{"compound": "clean C54 TiSi₂(001) surface", "system": "surface Ti atom (bonded to H and 8 Si; level with the adsorbate-free surface's top heavy atom) beside intact adsorbed AlEt3, θ = 0.64 nm⁻²", "method": "PBEsol ΔSCF on r2SCAN+rVV10 geometries", "remark": "its lab check passed, but had no case like this; the thin slab distorts; the surface is metastable, as it has a lower form", "core-level Ti 2p3/2 binding-energy shift (relative to the substrate's own line) [eV]": 0.46}
{"compound": "clean (110) face of TiO₂ in the rutile structure", "system": "surface Ti atom (bonded to 5 O, and to N of the adsorbate; 1.1 Å below the adsorbate-free surface's top heavy atom) beside the adsorbed product of the step Hf(NMe2)4 → Hf(NMe2)3* + NMe2*, θ = 0.87 nm⁻²", "method": "r2SCAN ΔSCF on r2SCAN+rVV10 geometries", "remark": "its lab check passed, but had no case like this; the product may have lower forms; less sure, as electrons probably drifted into a level that the hole pulls down; less sure for a transition metal in a compound", "core-level Ti 2p3/2 binding-energy shift (relative to the substrate's own line) [eV]": -0.05, "final-state (screening) part of the Ti 2p3/2 shift (relative to the substrate's own line) [eV]": -0.21}
{"compound": "bare TiN (100) substrate", "system": "surface Ti atom (bonded to 5 N, and to N of the adsorbate; 0.2 Å above the adsorbate-free surface's top heavy atom) beside the adsorbed product of the step SiMe3(NMe2) → SiMe3* + NMe2*, θ = 0.86 nm⁻²", "method": "RPBE ΔSCF on r2SCAN+rVV10 geometries", "remark": "its lab check passed, but had no case like this; the product may have lower forms", "core-level Ti 2p3/2 binding-energy shift (relative to the substrate's own line) [eV]": 0.38}
{"compound": "gaseous titanium tetraiodide (TiI4)", "system": "Ti atom (bonded to 4 I), isolated-molecule calculation", "method": "r2SCAN ΔSCF on r2SCAN+rVV10 geometries", "remark": "less sure for a transition metal in a compound", "core-level Ti 2p3/2 binding-energy shift (relative to Ti bonded to 4 Cl in gaseous TiCl4) [eV]": -1.81, "initial-state part of the Ti 2p3/2 shift (relative to Ti bonded to 4 Cl in gaseous TiCl4) [eV]": -0.76, "final-state (screening) part of the Ti 2p3/2 shift (relative to Ti bonded to 4 Cl in gaseous TiCl4) [eV]": -1.05}
{"compound": "uncovered (111) face of iridium", "system": "Ti atom (bonded to 4 N, and to Ir of the surface) of intact adsorbed Ti(NMe2)4, θ = 0.98 nm⁻²", "method": "RPBE ΔSCF on r2SCAN+rVV10 geometries", "remark": "not checked against measurements; less sure for a transition metal in a compound", "core-level Ti 2p3/2 binding-energy shift (relative to Ti bonded to 4 N in gaseous Ti(NMe2)4, after adding the adsorbate-free surface's work function) [eV]": 0.07}
{"compound": "uncovered (0001) face of ruthenium", "system": "Ti atom (bonded to 4 Br, and to 4 Ru of the surface) of intact adsorbed TiBr4, θ = 0.99 nm⁻²", "method": "RPBE ΔSCF on r2SCAN+rVV10 geometries", "remark": "not checked against measurements; partly dissociated, with a bond stretched by over 18%; less sure for a transition metal in a compound", "core-level Ti 2p3/2 binding-energy shift (relative to Ti bonded to 4 Br in gaseous TiBr4, after adding the adsorbate-free surface's work function) [eV]": -4.48}
{"compound": "gaseous tetrakis(tert-butoxo)titanium (Ti(OtBu)4)", "system": "Ti atom (bonded to 4 O), isolated-molecule calculation", "method": "HSE06 ΔSCF on r2SCAN+rVV10 geometries", "remark": "less sure for a transition metal in a compound", "core-level Ti 2p3/2 binding-energy shift (relative to Ti bonded to 4 Cl in gaseous TiCl4) [eV]": -2.63}
{"compound": "(111)-oriented CoSi₂ with a bare surface ending in the atomic planes Si, Co, Si", "system": "Ti atom (in Cl3Ti; bonded to 3 Cl, and to 4 Si and 3 Co of the surface) of reacted TiCl4 (split into Cl3Ti (on Co and Si) and Cl (on Co and Si)), θ = 0.91 nm⁻²", "method": "r2SCAN ΔSCF on r2SCAN+rVV10 geometries", "remark": "not checked against measurements; other products may be lower; less sure for a transition metal in a compound", "core-level Ti 2p3/2 binding-energy shift (relative to Ti bonded to 4 Cl in gaseous TiCl4, after adding the adsorbate-free surface's work function) [eV]": -4.88, "initial-state part of the Ti 2p3/2 shift (relative to Ti bonded to 4 Cl in gaseous TiCl4, after adding the adsorbate-free surface's work function) [eV]": -1.13, "final-state (screening) part of the Ti 2p3/2 shift (relative to Ti bonded to 4 Cl in gaseous TiCl4, after adding the adsorbate-free surface's work function) [eV]": -3.75}